Computed values

GGA-PBEsol predicts that Mg2Zn3Te2O3 (P1) has a CBM effective mass of 0.13 m_0.
SCAN+rVV10 gives B3In2N5 (No. 119) a CBM effective mass of 0.22 m_0.
DFT-LDA predicts that Cs2H6Si (No. 225) (uniaxially strained by -1% along [001]) has a CBM effective mass of 0.41 m_0.
revTPSS predicts that AlB2N3 (No. 12) (under an applied pressure of 1.5 GPa) has a CBM effective mass of 0.61 m_0.
DFT-LDA predicts that Mg2PbSe4Zn (No. 6) has a CBM effective mass of 0.45 m_0.
r2SCAN+D4 gives C16H6Cl2N4 (P21/c) (at 3 GPa) a CBM effective mass of 1.77 m_0.
DFT-LDA predicts that ordered In0.6Al0.4P (No. 160) ((11-20) biaxial strain, ε = -3%) has a CBM effective mass of 0.40 m_0.
r²SCAN predicts that CdF6Pt (No. 163) has a CBM effective mass of 1.62 m_0.